Computed values

amorphous yttrium hafnium zirconium oxynitride (Y0.39Hf0.31Zr0.3O1.119N0.457)
functional: r2SCAN with HSE06's shift
remark: a learned potential made the glass
theoretical E_g (Tauc): 3.52 eV
real part of the refractive index at 633 nm: 2.291

amorphous hafnium lanthanum oxynitride (Hf0.62La0.38O1.164N0.431)
functional: r2SCAN
remark: a learned potential made the glass
static dielectric constant ε_0: 22.9

amorphous Sn0.49Si0.28In0.23O1.89
functional: r2SCAN
remark: a learned potential made the glass
static dielectric constant ε_0: 11.1

amorphous Si0.82Ge0.1Ca0.08Ox
functional: r2SCAN+rVV10
remark: a learned potential made the glass
density ρ: 2.471 g cm⁻³
Young's modulus: 64.8 GPa
average cation coordination number: 4.14
bond length averaged over all bonds: 1.721 Å
ΔE_f: -2.87 eV per atom

amorphous Se0.53Sb0.47
functional: r2SCAN+rVV10
remark: a learned potential made the glass
density ρ: 5.342 g cm⁻³
Young's modulus: 22.2 GPa
mean coordination number: 2.59
bond length averaged over all bonds: 2.682 Å
ΔE_f: -0.148 eV per atom

amorphous Zr67Cu28Al5
functional: r2SCAN
remark: a learned potential made the glass
density ρ: 6.799 g cm⁻³
mean coordination number: 12.2
bond length averaged over all bonds: 3.033 Å
ΔE_f: -0.0359 eV per atom

amorphous silicon boron oxynitride (Si0.91B0.09O1.19N0.51)
functional: r2SCAN
remark: a learned potential made the glass
static dielectric constant ε_0: 4.97

amorphous silicon oxynitride (SiO0.511N0.992)
functional: r2SCAN
remark: a learned potential made the glass
static dielectric constant ε_0: 7.10